MgCdZnS3 in R3m, rhombohedral / LDA / formation energy -0.99 eV/atom